First-principles data

low-density amorphous InGaZnO4 (5.53 g/cm³), O atom (neighbours Zn at 1.88 Å (which has 4 O), In at 2.07 Å (4 O), In at 2.18 Å (5 O); 3.01 Å from the defect) at an O vacancy holding one H (charge 0; as H on metal; the missing O was bonded to 4 In; nearest metals In at 2.1 Å, In at 2.2 Å, In at 2.6 Å, In at 2.7 Å and Ga at 3.6 Å)
functional: LAK on r2SCAN geometries
remark: a learned potential made the glass; this form is never the stable one in HSE06
s-projected atomic spin population (PAW sphere): 0.003 electrons
p-orbital spin population in the atom's PAW sphere: 0.057 electrons